DFT results

According to r²SCAN, a triiron silicide(210) slab in Fm-3m, no. 225 has a work function φ of 4.3 eV.
According to r2SCAN+rVV10, P63/mmc Ti3AlC2(0001) on I41/a AgTcO4(101) (remark: this method failed a lab check: work of separation) has a separation work of 5.74 J m⁻².